Computed values

At the LDA level, HgTl2ClF (space group No. 119) (remark: doubtful: the cell and its end members may not have kept one structure) shows a mixing enthalpy with respect to I4/mmm HgTl2F2 and I4/mmm HgTl2Cl2 of 97.88 meV per atom.